Computed values

When the gas-phase reaction Ti(N(CH3)2)2Cl2 → TiH(N(CH3)2)Cl2 + CH3NCH2 is calculated with optB88-vdW//PBE0-D3(BJ) (remark: the same calculation in ωB97M-V missed its lab check on main-group barriers; the saddle lies below the separated products), the Eyring activation enthalpy at 298 K (single step) is 190.8 kJ mol⁻¹.
When the gas-phase abstraction Rh(C2H4)2(acac) + OH → Rh(CH3C(O)CHC(CH2)O)(C2H4)2 + H2O (acac: acetylacetonate) is calculated with PBE0-D3(BJ)//ωB97X-D3(BJ) (remark: the same calculation in ωB97M-V missed its lab check on activation energies), the activation enthalpy at 298 K relative to the separated reactants on the doublet surface is -13.6 kJ mol⁻¹.
When the gas-phase reaction TiBr4 + HF → TiFBr3 + HBr is calculated with ωB97M(2)//PBE0-D3(BJ) (remark: not checked against measurements; the barrier from the reactants' complex may be much higher), the ΔH^‡ at 298 K for one step, referenced to isolated reactants is 44.2 kJ mol⁻¹.
When the gas-phase reaction SiMe3(NHtBu) → SiMe3(NH2) + Me2C=CH2 is calculated with ωB97M(2)//PBE0-D3(BJ) (remark: not checked against measurements), the one-step enthalpy of the transition state relative to the reactants at 298 K is 296.5 kJ mol⁻¹.